Q: What does SevenNet-l3i5 (machine-learned potential) give for Cl5 Ga1 Na4 (#12) (+2% biaxial strain parallel to (001))?
A: The volume is 24.8 Å³ per atom.